monoclinic ordered Ta0.4Nb0.6Ru (P2/m), neutral Ta-on-Ru antisite defect (next to 4 Nb, 6 Ru and 4 Ta), supercell size: 30 atoms, reference: pure elements by GGA-PBEsol -> defect formation energy 1.33 eV
tetragonal Al1 Cu1 Ni1 (I4mm), neutral Cu vacancy, supercell size: 27 atoms, reference: pure elements by GGA-PBEsol -> defect formation energy 0.85 eV
triclinic Fe1 O5 P1 Zn1 (P-1), neutral Fe self-interstitial, supercell size: 32 atoms, reference: pure elements by vdW-DF-cx (remark: doubtful: it includes the strain energy of another functional's geometry) -> defect formation energy -0.23 eV
WPt6Ag (P4/mmm), neutral Pt vacancy (next to 8 Pt and 4 W), 32-atom cell, from the pure elements by LAK (remark: doubtful: it includes the strain energy of another functional's geometry) -> defect formation energy 0.29 eV